{"compound": "C2Nb2V", "system": "(001) film, about 11 Å thick (on the ordered crystal's own axes)", "method": "PBEsol", "lattice constant a [Å]": 4.469, "lattice constant b [Å]": 9.703, "mean distance to the nearest neighbour [Å]": 2.009, "height between the outermost atoms [Å]": 9.677}
{"compound": "Ca2Ge2NiRh", "space_group": "P-4m2, #115", "method": "r2SCAN", "density of states within about 0.4 eV of the Fermi level [states/eV per atom]": 0.745}
{"compound": "CCr2Si2Y2(100) surface", "space_group": "C2/m, #12", "system": "4.3 Å film", "method": "r2SCAN", "remark": "doubtful", "largest spin moment on one atom [μB]": 2.942}
{"compound": "lead metastannate(100) surface", "space_group": "C2/m, #12", "system": "18.8 Å film", "method": "MVS", "ionization energy [eV]": 6.7}